First-principles data

[HSE06] BaZnCd3 (I4mm): lowest optical phonon at the zone centre (negative if imaginary) = 56.42 cm⁻¹
[r2SCAN] InSc2N3 (C2/m): lowest optical phonon at the zone centre (negative if imaginary) = 130.9 cm⁻¹
[LDA] Bi2Te2Se (Immm): lowest optical phonon at the zone centre (negative if imaginary) = -30.18 cm⁻¹
[MACE-MPA-0 (machine-learned potential)] PdAgH3 (P6_3/mmc): lowest optical phonon at the zone centre (negative if imaginary) = -552.4 cm⁻¹
[PBEsol] ZnLa2Si (Fm-3m): lowest optical phonon at the zone centre (negative if imaginary) = 117.2 cm⁻¹, electron-phonon coupling constant λ = 0.527, electrons' mean free path at 300 K = 5.314 nm
[HSE06] CdZn2MgTe4 (Pm): lowest optical phonon at the zone centre (negative if imaginary) = 39.72 cm⁻¹
[PBEsol] NbAsP (C2/m): lowest optical phonon at the zone centre (negative if imaginary) = 141.2 cm⁻¹
[PBEsol] La6MnZnN2 (I4/mmm), +2.4% biaxial strain in the (110) plane: lowest optical phonon at the zone centre (negative if imaginary) = 27.60 cm⁻¹
[r2SCAN] ZrHf3O8 (C2/m): lowest optical phonon at the zone centre (negative if imaginary) = 84.66 cm⁻¹
[r2SCAN] Ga3P2As (Pmn2_1): lowest optical phonon at the zone centre (negative if imaginary) = 68.85 cm⁻¹, mean lattice thermal conductivity at 300 K = 39.82 W/(m K), mean lattice thermal conductivity at 300 K with a single isotope of each element = 41.07 W/(m K)
[PET-OMat-S (machine-learned potential)] Cu2SrF6 (P-31m): lowest optical phonon at the zone centre (negative if imaginary) = -219.2 cm⁻¹
[PBEsol] Pt2Te (P6_3/mmc), +4.5% [1-100] uniaxial strain: lowest optical phonon at the zone centre (negative if imaginary) = 51.57 cm⁻¹